When Hf incorporated on the Sc sublattice (site 2 of 2) in scandium titanium vanadium oxide (Sc2TiVO6) (R3) (12.5% Hf substitution) is calculated with LDA+U (remark: not the ground state), the net spin moment of the cell is 13 μB and the largest spin moment on one atom is 2.425 μB.

When Mn incorporated on the Cu sublattice in stannite Cu2HgSnSe4 (I-42m) (substitution level 1/8) is calculated with r2SCAN, the lattice constant a is 5.912 Å, the lattice constant c is 11.53 Å, the mean distance from the doped site to its 4 nearest neighbours is 2.537 Å and the change in volume per atom is 2.002 %.